Simulation summary

crystal	space group	method	result
NiCuAu6	I4/mmm	r²SCAN	elastic constant C11 201 GPa; elastic constant C12 119 GPa; elastic constant C13 154 GPa; elastic constant C33 167 GPa; elastic constant C44 49.0 GPa; elastic constant C66 12.0 GPa
Ti3Cu3C	Fd-3m	r²SCAN	elastic constant C11 296 GPa; elastic constant C12 111 GPa; elastic constant C44 77.8 GPa
Gd2W2O7	I41/a	r²SCAN+U	elastic constant C16 -1.9 GPa
Ni2RhP	Cmcm	r²SCAN	elastic constant C44 57.3 GPa; elastic constant C55 97.5 GPa; elastic constant C66 103 GPa
SrRh4As2	P42/mnm	r²SCAN	elastic constant C11 216 GPa; elastic constant C12 137 GPa; elastic constant C13 122 GPa; elastic constant C33 266 GPa; elastic constant C44 65.8 GPa; elastic constant C66 97.1 GPa
Y3Mg4S8	C2/m	r²SCAN	elastic constant C11 163 GPa; elastic constant C12 35.0 GPa; elastic constant C13 34.2 GPa; elastic constant C22 164 GPa; elastic constant C23 33.9 GPa; elastic constant C33 157 GPa
ZnIn2S4	P63mc	r²SCAN+rVV10	elastic constant C11 109 GPa; elastic constant C12 48.2 GPa; elastic constant C13 28.4 GPa; elastic constant C33 64.0 GPa; elastic constant C44 12.3 GPa
MgIr4Zn8	I4/mmm	r²SCAN	elastic constant C11 257 GPa; elastic constant C12 33.9 GPa; elastic constant C13 93.4 GPa; elastic constant C33 296 GPa; elastic constant C44 70.5 GPa; elastic constant C66 14.4 GPa